crystal & space group & case & method & remark & m$_{e}$* [m_0] & measured \\
\hline
tetragonal Sn$_{2}$LaKO$_{6}$ & P4/mmm & biaxially strained by -1% in the (110) plane & r²SCAN+rVV10 & - & 0.25 & - \\
rhombohedral GaScMg$_{3}$O$_{6}$ & R3m & - & DFT (PBEsol) & - & 0.47 & - \\
CsKMgSe2 & P-4m2 & at 1.5 GPa & DFT (r2SCAN) & - & 0.42 & - \\
trigonal ordered Ge$_{0.5}$Si$_{0.5}$P & P3m1 & - & GLLB-SC & doubtful & 0.39 & - \\
orthorhombic perovskite ZrSrO$_{3}$ & Pnma & under uniaxial strain of +1.5% in the [010] direction & DFT (PBEsol) & - & 0.64 & - \\
rhombohedral SnCdO$_{3}$ & R32 & +3% biaxial strain in (0001), no Poisson relaxation & DFT (PBEsol) & doubtful: the gap is so narrow that the bands may be inverted & 0.12 & - \\
PbZnSeTe & P3m1 & - & WC & - & 0.35 & - \\
tetragonal TaBiLaKO$_{6}$ & P4mm & - & DFT (PBEsol) & - & 0.45 & - \\
B2NP & P3m1 & - & DFT (PBE) & doubtful: the gap is so narrow that the bands may be inverted & 0.42 & - \\
MgZn3O4 & P3m1 & +3% biaxial strain in the (0001) plane & PBE+D4 & - & 0.19 & - \\
In2GaAlO6 & P-6m2 & +1.6% uniaxial strain along [0001] & DFT (LDA) & - & 0.21 & - \\
Pb3ZrTi2O9 & Cmm2 & - & DFT (PBE) & doubtful & 1.14 & - \\
4H-SnS$_{2}$ & - & - & r²SCAN+D3(BJ) & - & 0.40 & - \\
Si2GeO6 & C2 & -1% biaxial strain in the (001) plane & DFT (PBEsol) & - & 0.52 & - \\
Li3VTe3S & R3m & - & DFT (PBEsol) & - & 1.68 & - \\
monoclinic Ga$_{3}$ScMg$_{2}$O$_{8}$ & Cm & +1.5% biaxial strain in (001), no Poisson relaxation & DFT (PBE) & - & 0.29 & - \\
monoclinic Ti$_{2}$SrBaO$_{6}$ & Pm & - & rVV10 & - & 0.65 & - \\
rhombohedral AlYO$_{3}$ & R$\bar{3}$c & - & DFT (PBE) & - & 1.04 & - \\
rhombohedral AsSbSeTe$_{2}$ & R3m & - & PBE+D3(BJ) & doubtful: the gap is so narrow that the bands may be inverted & 0.11 & - \\
GaPO4 & I-4 & - & DFT (r2SCAN) & - & 0.55 & - \\
triclinic Mg$_{4}$Si$_{3}$GeN$_{8}$ & P1 & - & DFT (r2SCAN) & - & 0.34 & - \\
orthorhombic TeF$_{4}$ & P2$_{1}$2$_{1}$2$_{1}$ & - & PBEsol+D3(BJ) & - & 1.16 & - \\
monoclinic ordered W$_{0.25}$Mo$_{0.75}$S$_{2}$ & Cm & - & vdW-DF-C09 & doubtful & 0.61 & - \\
orthorhombic Ti$_{2}$ZrBa$_{3}$O$_{9}$ & Cmm2 & pressurized to 7.5 GPa & DFT (PBEsol) & - & 0.58 & - \\
monoclinic Cd$_{4}$Zn$_{3}$SeTe$_{6}$ & Cm & - & DFT (PBEsol) & - & 0.06 & - \\
h-BN & P6$_{3}$/mmc & - & optB88-vdW & - & 0.52 & - \\
hexagonal PbS & P6$_{3}$/mmc & - & DFT (r2SCAN) & - & 0.31 & PbS (Fm-3m): electron mass = 0.16 m_e (300 K, n-type, 1-17e17 cm-3, apparent Faraday mass assuming spherical energy surfaces, Faraday rotation) \\
2H-ScCuO$_{2}$ & P6$_{3}$/mmc & biaxially strained by -2% in the (0001) plane & GLLB-SC & - & 0.72 & - \\
monoclinic Al$_{3}$As$_{2}$PO$_{12}$ & C2 & under uniaxial strain of +1.6% in the [001] direction & GLLB-SC & - & 0.75 & - \\
monoclinic VTa$_{3}$O$_{10}$ & Pm & pressurized to 15 GPa & DFT (r2SCAN) & doubtful & 1.97 & - \\
rhombohedral PbGeCl$_{2}$I$_{2}$ & R$\bar{3}$m & - & rev-vdW-DF2 & - & 0.60 & - \\
tetragonal TaYO$_{4}$ & P$\bar{4}$m2 & - & DFT (PBE) & doubtful & 0.68 & - \\